Calculated properties

According to TASK, interstitial O near the SiO₂/4H-SiC interfaces on both polar faces (model 3) (4.6 Å into 4H-SiC from interface 1, Si face (0001) of 4H-SiC against SiO₂, bonded to 1 C + 1 Si at charge 0 and to 3 Si at charge -2) (remark: one site in one model; shallow levels aren't counted) has a trap charge state in equilibrium with EF at Ev of 4H-SiC of 0.00 e and a stable charge state at the CBM of 4H-SiC of -2 e.
At the r2SCAN+rVV10 level, a shorted capacitor of polar (Pca21) Hf0.5Zr0.5O2 (001) between Ag(111) electrodes (8 cation planes thick, ordered alloy, fcc Ag strained to fit the film, abrupt single-domain model, polarization counted from cubic fluorite, polarized from bottom to top, with one O moved from the film's outermost layer into the electrode at the bottom interface, one per 79 Å², neutral cell, planes counted from the interface that the polarization points away from) (remark: not checked against measurements) shows a defect-induced band shift in cation layer 1 with respect to the Fermi level of -0.22 eV, a defect-induced band shift in cation layer 2 with respect to the Fermi level of -0.06 eV, a defect-induced band shift in cation layer 3 with respect to the Fermi level of -0.02 eV, a defect-induced band shift in cation layer 4 with respect to the Fermi level of 0.00 eV, a defect-induced band shift in cation layer 5 with respect to the Fermi level of 0.01 eV and a defect-induced band shift in cation layer 6 with respect to the Fermi level of 0.02 eV.
At the transition-state theory on RPBE//r2SCAN+rVV10 level, the reaction O-GaMe2* + AcOH → O-GaMe(OAc)* + CH4 (co-reactant's ligand exchange; following O-H* + GaMe3 → O-GaMe2* + CH4; the grafted Ga is bonded to one O and one OH of the surface) on (101) surface of α-cristobalite SiO₂ with 4.9 Q³ silanols per nm² (simulation cell of area 1.63 nm²) (remark: r2SCAN+rVV10 missed its lab check on barriers) shows a log10(r/s⁻¹) per free site from the gas at 1 Torr and 100 °C of -4.3, a log10(r/s⁻¹) per free site from the gas at 1 Torr and 200 °C of -3.4, a log10(r/s⁻¹) per free site from the gas at 1 Torr and 300 °C of -2.7, a log10(r/s⁻¹) per free site from the gas at 1 Torr and 400 °C of -2.2, a lg(k/s⁻¹) for passage over the barrier from the adsorbed state at 100 °C of 3.0 and a lg(k/s⁻¹) for passage over the barrier from the adsorbed state at 200 °C of 5.0.
At the HSE06 ΔSCF on r2SCAN+rVV10 geometries level, a C atom (in C2H7O3Sn; bonded to 3 H and O; one of 2 alike) of the adsorbed product of the step O-Sn(OMe)3* + H2O → O-Sn(OH)(OMe)2* + MeOH (earlier: Sn(OMe)4 monomer binds at O-H and loses OMe as MeOH) on hydroxylated wurtzite ZnO(0001) surface with 5.6 OH per nm² in bridge sites (adsorbed at a surface density of 0.92 × 10¹⁴ per cm²) (remark: not checked against measurements; the slab has an unscreened polarization field; the product may have lower forms) shows a core-level C 1s binding-energy shift (relative to C bonded to 3 H and O in gaseous Sn(OMe)4) of -2.58 eV.
At the HSE06 on r2SCAN geometries level, an In atom (neighbours O at 2.06, 2.10, 2.16, 2.23 and 2.37 Å; nearest metal Zn at 3.14 Å; 4.61 Å from the defect) at an O vacancy (charge +1; the missing O was bonded to 2 In and 2 Zn; nearest metals Zn at 2.1 Å, In at 2.1 Å, Zn at 2.2 Å, In at 2.3 Å and Ga at 3.7 Å) in In-Ga-Zn oxide (amorphous, 5:1:6 metal atomic ratio) (remark: a learned potential made the glass; the structure isn't a minimum in HSE06; it may ionize in a larger cell; this form is never the stable one in HSE06) shows a spin-up minus spin-down s-electron count in the atomic PAW sphere of 0.005 electrons, a p contribution to the atom's net spin in its projector augmented-wave (PAW) sphere of 0.002 electrons and an on-site d spin population (PAW sphere) of 0.000 electrons.
According to RPBE//rev-vdW-DF2, the reaction AlHI* → AlH* + I* on Al-terminated Ni2Al3(10-11) (remark: the saddle has no imaginary mode on a rigid slab) has an activation barrier relative to the adsorbed reactant of 0.46 eV.
At the r2SCAN ΔSCF on r2SCAN+rVV10 geometries level, an As atom (bonded to 3 H, and to Cu of the surface) of intact adsorbed AsH3 on bare Cu(100) (coverage 0.99 per nm²) (remark: not checked against measurements) shows a work-function-corrected As 3d5/2 binding energy shift vs. As with 3 bonded H neighbours in AsH₃ vapour (Φ of the adsorbate-free surface added) of -1.53 eV, an initial-state As 3d5/2 binding energy shift (vs. As bound to 3 H in gaseous AsH₃, work function of the adsorbate-free surface added) of 1.59 eV and a final-state (FS) term of the As 3d5/2 CLS (ref. As bound to 3 H in AsH₃ gas, adsorbate-free surface WF added) of -3.12 eV.
According to RPBE on r2SCAN+rVV10 geometries, a shorted capacitor of polar (Pca21) Hf0.5Zr0.5O2 (111) between Rh(111) electrodes (6 cation planes thick, ordered alloy, fcc Rh strained to fit the film, abrupt single-domain model, polarization counted from cubic fluorite, with 1/2 O removed for each outermost cation at its top interface, polarized toward the top interface) (remark: not checked against measurements; includes any change in the interface's reconstruction) has an uncorrected reaction energy for oxygen loss from the stoichiometric interface, referred to O₂ at 0 K of 2.64 eV per O removed.
At the r2SCAN level, Mo-for-Cu substitution at the coincidence-site-lattice interface of θ-CuAl₂(001) (Al-terminated) and α-quartz SiO₂(0001) (O-terminated) (1.08 nm² of interface per solute atom, surface cell ratio 3:5, relative rotation 15°, residual SiO₂ strain 3.5% / -0.4%) (remark: not checked against measurements; an idealized interface, with no sites tried inside the SiO2; the partner has distorted; the conductor would break within itself first; the fracture surfaces are metastable; the bare oxygen-rich face may have a lower form) shows a free-surface segregation energy from a substitutional site in bulk CuAl₂ (negative if bound), solute on the CuAl₂ fracture surface of -0.52 eV.
At the ωB97X-D3(BJ) level, the transition state of the gas-phase reaction CoCp2 + C6H5OH → Co(OC6H5)Cp + CpH (quartet path; second reactant: a molecular model of a phenolic hydroxyl; surface modeled: an oxidised carbon mask, or a resist) shows a breaking cobalt–carbon bond distance of 2.31 Å, a MBO(Co–C) for the breaking bond of 0.78, a breaking hydrogen–oxygen bond distance of 1.30 Å, a MBO(H–O) for the breaking bond of 0.32, a length of the forming Co–O bond of 1.96 Å and a Co–O Mayer bond order (forming bond) of 0.48.
According to r2SCAN, the 11 O atoms (those within 4 Å of the defect) at interstitial H (charge -1; as H on metal; nearest metals Zn at 1.6 Å, Zn at 1.8 Å, Ga at 2.9 Å, Zn at 3.2 Å and Zn at 3.3 Å) in amorphous Ga-Zn oxide (Ga:Zn = 1:1) (remark: not checked against measurements; a learned potential made the glass; usually not the lowest form at this charge; without the cell's charged background, about 0.2 eV higher per unit of positive charge) has a mean initial-state chemical shift in O 1s binding energy with respect to the same sites in the defect-free host of -0.04 eV.
According to r2SCAN, a Si dangling bond (backed by three Si, a centre of the Pb family) near the interface of SiO₂/Si₀.₇₅Ge₀.₂₅(110) interface with the Si₀.₇₅Ge₀.₂₅ strained to Si (0.9 Å into the Si0.75Ge0.25 from interface 1, total charge 0, reaction: Si-H + H2O → Si-OH + H2) (remark: one path at one site in one model; not checked against measurements) has an energy of the reaction's starting structure, taking the isolated uncharged passivated site plus H₂O in vacuum as zero of -0.21 eV, a saddle-point energy measured from the neutral passivated site and a gas-phase H₂O molecule at infinite separation of 1.30 eV and a final-state energy EFS measured from the neutral passivated site and gas-phase H₂O at infinite separation of -0.59 eV.
At the LAK on r2SCAN geometries level, a Ga atom (bonded to 4 O; 2.55 Å from the defect) at interstitial H (charge +1; as a hydroxyl; nearest metals In at 2.5 Å, Ga at 2.6 Å, In at 2.6 Å, Ga at 2.8 Å and In at 2.8 Å) in amorphous In-Ga oxide (In:Ga = 2:1) (remark: such values missed their lab check; a learned potential made the glass) shows a gallium-71 quadrupolar coupling C_Q of 21.0 MHz.
At the r2SCAN on HSE06 geometries level, F on O's site next to Ga on Sn's site in rutile SnO2 (P42/mnm) (charge +1, spin 1/2, about Cs symmetry, nucleus: Sn with 6 O at 2.05 to 2.09 Å, 4.86 Å from the atom with the most spin, mean of 2 alike) (remark: the isotropic part lacks core polarization) shows an isotropic ¹¹⁹Sn hyperfine coupling constant A_iso of 20.4 MHz and an anisotropic ¹¹⁹Sn hyperfine coupling constant b (A∥ = a + 2b) of -0.42 MHz.
At the HISS level, (V_O + H) near the interface of polar-oriented GaN with overlying SiO₂ (5.8 Å from the Ga-face GaN (0001) interface (interface 1) into the amorphous SiO₂) (remark: one site in one model; a metastable level in HSE06; the same calculation in HSE06 missed its lab check) shows an E(+1/0) − EV, with EV of GaN of 3.76 eV and an E(0/-1) − EV, with EV of GaN of 3.02 eV.
According to HSE06 on r2SCAN geometries, an O atom (neighbours Zn at 1.90 Å (which has 2 O), In at 2.07 Å (5 O), In at 2.13 Å (5 O); 3.03 Å from the defect) at an O vacancy holding one H (charge 0; as H on metal; the missing O was bonded to 1 Ga and 3 Zn; nearest metals Zn at 1.5 Å, Zn at 1.9 Å, Zn at 2.3 Å, Ga at 2.5 Å and In at 3.6 Å) in amorphous In-Ga-Zn oxide (In:Ga:Zn = 1:3:6) (remark: a learned potential made the glass; it may ionize in a larger cell; this form is never the stable one in HSE06) has a spin-up minus spin-down s-electron count in the atomic PAW sphere of 0.006 electrons and a p contribution to the atom's net spin in its projector augmented-wave (PAW) sphere of 0.037 electrons.
At the r2SCAN+rVV10 level, one N2 molecule in borosilicate glass with four B to 15 Si (modelled as Si30B8O72) (at one cell's lowest site, centred 3.21 Å from the nearest atom of the undisturbed glass, closest contact N to B 3.11 Å, at rest) (remark: the glass is a bond-switching model) shows a q_Bader(molecule) of -0.01 e, a length of the intramolecular bond (r_intra) of 1.112 Å, a displacement of the most displaced atom of the amorphous host of 0.04 Å and a glass deformation energy E_def of 0.00 eV.
At the ωB97M-V//ωB97X-D3(BJ) level, the vapor-phase conversion of Ru(CH₂CHCH₂)₂ into Ru(CH₂CHCH₂)₂(SiH₃)₂ via Si₂H₆ oxidative addition (remark: this method missed its lab check on transition metals' reaction enthalpies) shows a ΔHr(T = 298 K) of -205.4 kJ mol⁻¹, a ΔG_rxn (100 °C, 1 bar) of -134.5 kJ mol⁻¹, a ΔG_rxn (200 °C, 1 bar) of -115.2 kJ mol⁻¹, a ΔG_rxn (300 °C, 1 bar) of -95.9 kJ mol⁻¹ and a ΔG_rxn (400 °C, 1 bar) of -76.7 kJ mol⁻¹.
According to harmonic transition-state theory on r2SCAN+rVV10//rev-vdW-DF2, the reaction MoOCl3* → MoCl3* + O* on Mo(110) precovered with 10.7 Si per nm² (1.12 nm² cell) (remark: the same calculation in rev-vdW-DF2 missed its lab check on clean surfaces' barriers; the surface itself rearranges; only an estimate, as no saddle converged; may be too fast, as any rise to the separated fragments isn't counted) has a decadic logarithm of the forward rate coefficient in s⁻¹ at 200 °C of 12.8, a decadic logarithm of the forward rate coefficient in s⁻¹ at 300 °C of 12.7, a decadic logarithm of the forward rate coefficient in s⁻¹ at 400 °C of 12.7 and a log10 of the reaction probability per incident gas molecule at 300 °C of 0.0.
At the HSE06 level, Ge_{Sb} in ordered AlSb₀.₅As₀.₅ (P4̄m2, tetragonal) (ordered alloy, chemical potentials referenced to the elemental phases) (remark: not checked against measurements) shows a defect formation energy with EF halfway between the VBM and CBM of 0.85 eV, a q minimizing the formation energy E_f(q) at EF = Eg/2 above the VBM of -1 e and a formation energy E_f of the defect with charge -1 for a Fermi level at the top of the valence band of 1.52 eV.
At the LC-ωPBE-D3(BJ)/SMD//B3LYP-D4 level, the aqueous cleavage of the Si-C bond of SiF3-CH2Cl (a cluster model of a low-k film, as made or after a plasma) by HF2⁻ (3 further explicit waters, etchant at 1 mol/L, associative path) (remark: this method missed its lab check) shows a ΔGRC relative to isolated reactants (T = 25 °C) of 29.1 kJ mol⁻¹, a G_rel of the 1st intermediate (adduct, T = 25 °C, referenced to separated reactants) of -8.8 kJ mol⁻¹, a free energy of the Si–F bond-forming/H-transfer transition state TS2 at 25 °C relative to the reactants at infinite separation of 13.6 kJ mol⁻¹, a relative free energy at 25 °C of the adduct formed as the second intermediate, with the sum of the isolated reactants set to zero of 0.6 kJ mol⁻¹, a Gibbs energy of the third transition state relative to the separated reactants (Si-C breaks and 2 H transfers, 25 °C) of 84.9 kJ/mol and a relative Gibbs energy of the post-reaction complex (25 °C, separated reactants as zero) of -136.8 kJ mol⁻¹.
According to HSE06, Cu incorporated on the B sublattice in c-BN (charge -1, spin 1/2, about Cs symmetry, nucleus: B with 4 N at 1.51 to 1.59 Å, 2.58 Å from the atom with the most spin, mean of 2 alike, the lower in isotropic coupling's size of 2 such) has a nuclear quadrupole coupling constant of ¹¹B of -0.59 MHz, an electric field gradient asymmetry parameter of 0.38, a site spin magnetisation (Voronoi-cell integration) of 0.001 electrons, a site-projected net spin of s character (PAW sphere) of -0.001 electrons and a l = 1 component of the spin population in the atom's PAW sphere of -0.002 electrons.
According to HISS, a Si vacancy near the interface of pseudomorphic Ge on Si(001) (2.1 Å into the Si from interface 1, at a site bonded to 4 Si, Fermi level at the VBM of Ge, against Si) (remark: one site in one model; a nearby site is lower; a lower state of another sort isn't counted; not checked against measurements) has a formation energy, charge state 0 of 4.71 eV.
According to LAK on r2SCAN geometries, an O atom (bonded to 3 In and 1 Zn; 3.90 Å from the defect) at interstitial H (charge -1; as H on metal; nearest metals In at 1.9 Å, In at 2.0 Å, Ga at 2.7 Å, In at 3.1 Å and Zn at 3.2 Å) in In-Ga-Zn oxide (amorphous, 2:3:1 metal atomic ratio) (remark: such values missed their lab check; a learned potential made the glass; usually not the lowest form at this charge; includes a lasting rearrangement of the glass) has a ¹⁷O quadrupole coupling constant (C_Q) of -2.44 MHz.